DFT results

monoclinic dysprosium oxide, gap: HSE06, wavelength: 589, thickness: 500; PBE with independent particles and HSE06's gap, at 589 nm (remark: 4f levels left out); sub-direct-gap refractive index n(589 nm): 2.04; refractive-index anisotropy Δn at 589 nm (when below the direct energy gap): 0.042
orthorhombic CsBaBr$_{3}$ (Cmcm, No. 63); r2SCAN; E$_{f}$: -2.31 eV per atom
rhombohedral Lu$_{2}$Co$_{11}$Ni$_{6}$ (R$\bar{3}$m, No. 166); r2SCAN; volume per atom: 12.2 A^3/atom
tetragonal HgCdSe$_{2}$ (P$\bar{4}$m2, No. 115); r2SCAN; magnetic moment: 0.00 μB/atom
cubic YOsIrSi (F$\bar{4}$3m, No. 216); HSE06; calculated E$_{g}$ (direct): 0.69 eV
tetragonal KV$_{4}$O$_{8}$ (I4/m, No. 87); r2SCAN; maximum on-site magnetic moment: 0.99 Bohr magnetons; magnetic polarization J: 0.41 T; abs(P(E$_{F}$)): 100 %; E(lowest non-FM order) − E(FM): 16 meV per magnetic atom
monoclinic La$_{2}$SiO$_{4}$(CN$_{2}$) (P2$_{1}$/c, No. 14); DD-r2SCANH with spin-orbit coupling; calculated band gap: 6.63 eV
tetragonal barium hydride iodide (BaHI) (P4/nmm, No. 129); G0W0 from r2SCAN (with r2SCAN's spin-orbit coupling added); calculated E$_{g}$^dir (G0W0+SOC): 4.49 eV; calculated G0W0+SOC direct–fundamental gap difference: 0.00 eV